Computed values

1. NiMgO2 (space group #141): HSEsol (remark: not the ground state) calculated band gap 3.2 eV
2. PbMgSnS3 (space group Imm2): r2SCAN calculated band gap 0.5 eV
3. Ga3P2N (space group #156): HSE06 calculated band gap 0.0 eV
4. InScYN3 (space group #44), -1.5% biaxial strain in the (001) plane: HSE06 calculated band gap 2.2 eV